Simulation summary

Calculations on L12 Fe3Al (space group Pm-3m, no. 221) with r2SCAN yield a largest atomic moment of 2.58 μB, a magnetisation of 1.74 T, a size of the spin polarisation at Fermi level of 47 % and a lead of parallel spins over the best other order of 136 meV per magnetic atom. Experiment gives Fe3Al (D03, Fm-3m) an ordered moment of 1.46 μB (for Fe, Fe1 site). Experiment gives Fe3Al (Fm-3m) a saturation magnetisation of 1.1 T (293 K). With r2SCAN+rVV10, we obtain for NaFeBr4 (space group P212121, no. 19) a formation energy of -1.05 eV per atom. Calculations on Rb3TbS3 (space group C2/m, no. 12) with HSE06 (remark: 4f levels left out) yield a calculated least direct gap of 3.41 eV. With r2SCAN+rVV10, we obtain for GdNi4P2 (space group P42/mnm, no. 136) a formation energy of -0.85 eV per atom. Calculations on Mn3CrO6 (space group P1, no. 1) with r2SCAN+U yield a formation energy of -2.06 eV per atom. With r2SCAN, we obtain for KCaLaF6 (space group P-6, no. 174) a calculated band gap of 7.25 eV. Calculations on Lu3BiO4Cl4 (space group P4mm, no. 99) with r2SCAN+rVV10 yield a calculated band gap of 4.40 eV. Calculations on PbFeO(BO3) (space group Pnma) with r2SCAN+U yield a calculated least direct gap of 2.66 eV and a calculated band gap with spin-orbit coupling of 2.60 eV.